At the MACE-MPA-0 (machine-learned potential) level, the point defect Ge_B in Al3 B1 N4 (Cmc21) (1/8 substitution) shows an energy of substitution of 1.32 eV.
At the PET-OMat-S+D3(BJ) (machine-learned potential) level, the point defect Te_S (site 3 of 3) in ordered WS1.5Se0.5 (P3m1) (1/12 substitution) shows an energy of substitution of 1.41 eV.